First-principles data

At the DFT (r2SCAN) level, hydrogen in an interstitial position in diamond cubic elemental silicon (at the lowest point of the migration energy curve) (remark: this method missed its lab check) shows a relaxation volume for q = +1, EF at the VBM of 9.3 Å3 and a defect relaxation volume in charge state +1 at EF = E_CBM of 6.5 Å3.
At the DFT (r2SCAN) level, Pd vacancy in Pd2Si (P-62m) (the 3f Pd site) (remark: the crystal distorts easily, so it may depend on the cell; may depend on the cell's size) shows a defect relaxation volume (180-site supercell) of -6.0 Å3 and a minimum distance between the vacant lattice site and Si of 2.33 angstrom.